* adlayer of TiCp on Al-terminated γ-TiAl(110), 1.83 nm² cell: RPBE//rev-vdW-DF2 (remark: not checked against measurements; at best metastable in rev-vdW-DF2; a forced packing, past saturation) mean energy of formation per adsorbate from Ti(s), CH<sub>4</sub>(g) and H<sub>2</sub>(g) at 4.9 per nm² 6.45 eV
* molybdenum (space group Im-3m), under a constant hydrostatic tension of 2 GPa, in shear on (112) along [-1-11], other stresses relaxed, stress and strain counted from the hydrostatic state: r2SCAN enthalpy change on shearing to 17.5% strain at constant pressure 177.8 meV atom⁻¹, enthalpy change on shearing to 19.2% strain at constant pressure 206.8 meV atom⁻¹, enthalpy change on shearing to 21% strain at constant pressure 235.1 meV atom⁻¹
* CH<sub>3</sub>NC(CH<sub>3</sub>)NCH(ads) on Ru(10-15): rev-vdW-DF2 (remark: this method missed its lab check) ΔE<sub>f</sub> (vs. CH<sub>4</sub>(g), NH<sub>3</sub>(g), H<sub>2</sub>(g)) 2.98 eV
* bare W(110) slab, reaction AlMe3 → AlMe2* + Me* (AlMe3 = trimethylaluminium) at a full inhibitor layer of bis(dimethylamino)dimethylsilane (bound by SiMe2(NMe2)2 → SiC4H12N* + C2H6N*; 1.3 per nm²), 1.48 nm² cell: optB88-vdW//r2SCAN+rVV10 (remark: not checked against measurements; the top may be a constrained point on the way into the layer) apparent barrier (transition state vs. separated reactants) -0.10 eV